DFT results

Ga2IrO6 (space group P312), (0001) surface | DFT-r2SCAN | surface energy: 0.76 J/m2
AgGaSiO5 (space group #1) | DFT-r2SCAN | theoretical least direct gap: 0.92 eV
GdIn2O4 (space group #11) | DFT-r2SCAN | density: 7.19 g/cm³ | energy above competing phases: 54 meV/atom | cohesive energy: 5.27 eV/atom | states at Fermi level: 0.05 per eV per atom
YCoZn4 (space group #187) | DFT-r2SCAN | bulk modulus: 99 GPa
Hf5Fe2Cu (space group #99) | DFT-r2SCAN | largest atomic moment: 1.15 μB | magnetisation: 0.01 T | size of the spin polarisation at Fermi level: 6 %
SrHf2CoP4 (space group #65) | DFT-r2SCAN | largest atomic moment: 0.95 μB | magnetisation: 0.00 T | size of the spin polarisation at Fermi level: 0.00 % | lead of parallel spins over the best other order: -24 meV per magnetic atom
Th2ZrNbSb2 (space group #71) | DFT-PBEsol | energy of formation: -0.62 eV/atom
MnAlSi (space group #107), double counting: fixed, bands: r2scan, kelvin: 600 | r2SCAN+DMFT at 600 K with a fixed double counting, paramagnetic | paramagnet's gap by DMFT: 0.0 eV | paramagnet's largest lasting local moment along one axis by DMFT: 0.52 μB | largest instantaneous local moment along one axis by DMFT: 1.78 μB